Calculations on an interfacial In dangling bond backed by two P and one O, with F added, in Al2O3 on In-terminated InP(001) (0.3 Å into the InP from interface 2, the lower cation-terminated (001) face of InP against Al2O3) with HISS (remark: one site in one model; shallow levels aren't counted; a lower structure may be missing; the passivant also bonds to other atoms) yield a stable charge state q for EF anywhere in the InP band gap of 0.00 e. Calculations on an interfacial In dangling bond backed by two P and one O, with H added, in HfO2 on In-terminated InP(001) (1.0 Å into the InP from interface 2, the lower cation-terminated (001) face of InP against HfO2) with HSE06 hybrid DFT (remark: one site in one model; shallow levels aren't counted; a lower structure may be missing; a form with H as a separate proton is probably lower) yield a stable charge state q for EF anywhere in the InP band gap of 0.00 e.